First-principles data

Formula	Space group	Functional	Result	expt.
Co(VO)2(PO4)2	P21/c	hybrid DFT (HSE06)	largest absolute integrated magnetization in any Co atomic sphere 2.63 μ_B; largest absolute integrated magnetization in any V atomic sphere 0.75 μ_B	-
KErS2	R-3m	r²SCAN+rVV10	elastic stiffness C11 107 GPa; elastic stiffness C12 27.5 GPa; elastic stiffness C13 28.4 GPa; elastic stiffness C33 84.8 GPa; elastic stiffness C44 33.3 GPa; elastic stiffness C14 11.8 GPa	-
V2WRh5	Pbam	DFT (r2SCAN)	imaginary dielectric function ε$_2$ (interband only) at 0.5 eV 105; imaginary dielectric function ε$_2$ (interband only) at 0.75 eV 110; imaginary dielectric function ε$_2$ (interband only) at 1 eV 92; imaginary dielectric function ε$_2$ (interband only) at 1.25 eV 72; imaginary dielectric function ε$_2$ (interband only) at 1.5 eV 55; imaginary dielectric function ε$_2$ (interband only) at 2 eV 41	-
Sr2Pt4Sn3Ge	P-4m2	DFT (r2SCAN)	N(E$_F$) including spin-orbit coupling 0.44 per eV per atom	-
ZrTiO4	P2/c	r²SCAN shifted to the HSE06 gap	long-wavelength refractive index 2.25; electronic contribution to the dielectric constant 5.06; real refractive index (589 nm) 2.31; optical birefringence (λ → ∞) 0.121; 589 nm birefringence 0.134; V-number 31	ZrTiO4 (Pbcn): refractive index = 2.2 (film, at 500 nm)
MgCuGa$_5$	P4/mmm	DFT (r2SCAN)	size of the Cu NMR quadrupolar coupling C$_Q$ 2.97 MHz; highest NQR transition frequency for Cu 1.49 MHz	-
Zr3NiAl3Si2	P-62m	DFT (r2SCAN)	shortest Ni–Al bond length 2.49 Å; shortest Al–Si bond length 2.60 Å; shortest Zr–Ni bond length 2.65 Å	-
Ba$_6$As$_3$N	R-3	r²SCAN+rVV10	electron effective mass m* 0.32 m_0	-